Calculations on antisite silicon on the tungsten sublattice (Si_W) in pentatungsten trisilicide (W5Si3) (No. 140) (W on Wyckoff site 16k) with r²SCAN + defect scattering theory (remark: not checked against measurements; spin-orbit coupling would change it) yield an average residual resistivity per at.% over crystal directions, dilute limit of 43.5 μΩ cm per at.%, an a-axis residual resistivity per atomic percent in the dilute limit of 43.1 μΩ cm per at.% and an out-of-plane (c-axis) residual resistivity per at.%, dilute limit of 44.3 μΩ cm per at.%. Calculations on the gas-phase abstraction NbH3Cp2 + OH → NbH2Cp2 + H2O with ωB97X-D3(BJ) yield an O-H bond length in the second product (bond formed by the reaction) of 0.96 angstrom, a MBO(O–H) for the new bond in the second product of 1.00 and a Hirshfeld (stockholder) charge on the second product's O atom of -0.33 e. Calculations on an oxygen-site vacancy paired with a silicon-site vacancy (V_O–V_Si) in hafnium silicate (HfSiO4) (No. 141) (charge -1, spin 1/2, about C1 symmetry, nucleus: Hf with 8 O at 1.92 to 2.37 Å, 4.48 Å from the atom with the most spin) with HSE06 (remark: this charge is never the stable one; the isotropic part lacks core polarization) yield a Hf-177 isotropic HFCC of 5.63 MHz and a ¹⁷⁷Hf anisotropic hyperfine parameter b (A∥ = a + 2b) of 0.66 MHz. With ωB97M-V//ωB97X-D3(BJ), we obtain for gaseous Si(NH2) (name: amidosilicon) (remark: a ground state's spin is unsure; the ion is at best metastable) a contribution of silicon 3p atomic orbitals to the molecular orbital holding the excess electron in the relaxed anion of 86 %, a contribution of nitrogen 2p atomic orbitals to the molecular orbital holding the excess electron in the relaxed anion of 9 %, a fraction of the relaxed anion's excess-electron orbital outside the occupied free-atom shells of 5 % and a root-mean-square (RMS) radius of the orbital occupied by the extra electron in the geometry-optimized anion of 2.3 angstrom.